Computed values

| formula | space group | system | method | remark | result |
|---|---|---|---|---|---|
| Al2SnO4 | No. 40 | - | r²SCAN | - | maximum squared thickness-shear coupling factor 35.0 %; max. e31,f (clamped film) 1.15 C m⁻²; highest piezoelectric harvester figure of merit 15.1 GPa |
| GaAlP2 | No. 122 | at a temperature of 600 K | r²SCAN | - | phonon frequency below which 50% of the heat is carried 50 cm-1; phonon frequency below which 90% of the heat is carried 140 cm-1 |
| Ba3YIrO6 | No. 167 | valence-band holes | HSE06 + SOC | The holes are so heavy that they may hop rather than move in bands, which the calculation assumes | Seebeck coefficient at 900 K and a carrier concentration of 1e+18 cm⁻³ 793 μV/K; Seebeck coefficient at 900 K and a carrier concentration of 1e+19 cm⁻³ 594 μV/K; Seebeck coefficient at 900 K and a carrier concentration of 1e+20 cm⁻³ 395 μV/K; Seebeck coefficient at 900 K and a carrier concentration of 1e+21 cm⁻³ 191 μV/K |
| CaMn3Cl8 | No. 166 | at a temperature of 300 K | r²SCAN+U+rVV10 | - | ω at 50% κph accumulation (100 nm grains) 54 cm-1; ω at 90% κph accumulation (100 nm grains) 115 cm-1 |